Calculated properties

Q: What does PBE+D3(BJ) give for an atomically thin sheet of ZrSeTe [P3m1] (2 monolayers)?
A: The workfunction is 5.0 eV.

Task: estimate the HSE06 result for InGaAlAs$_3$ [P3m1].
Answer: calculated largest spacing between adjacent energy levels near the Fermi level 0.817 eV and calculated gap between the highest occupied and lowest unoccupied levels 0.817 eV

Q: What does PBE give for GeSi$_2$N$_4$ [Pm]?
A: The average distance from Ge to its 4 nearest neighbors is 1.826 Å.

Task: estimate the rev-vdW-DF2 result for an atomically thin sheet of 2H-WTe$_2$ (layer count 1).
Answer: E$_{vac}$ − E$_{VBM}$ 4.9 eV

Experiment gives CrSi2 (P6222) a work function of 3.9 eV (approximate mid-value of reported values).
Q: What does r2SCAN give for the (0001) surface of C40 CrSi2 [P6222] (4.2 Å film) (remark: doubtful)?
A: The workfunction is 4.3 eV.

Task: estimate the r2SCAN result for a substitutional Mo impurity at the Ta site (Mo$_{\mathrm{Ta}}$) in cubic Laves phase Be$_2$Ta (1 of 8 replaced).
Answer: ΔE$_{sub}$ -0.5 eV

Task: estimate the PBE+D4 result for Ga$_2$Al$_2$N$_3$P [P3m1].
Answer: mean density of states in a window of roughly ±0.4 eV centred on E$_F$ 0.070 states/eV per atom

Task: estimate the r²SCAN+SOC result for the (10$\bar{1}$0) face of MgYAg [P$\bar{6}$2m] (film thickness 19.6 Å) (remark: doubtful: it includes the strain energy of another functional's geometry).
Answer: γ$_{surf}$ 1.2 J/m2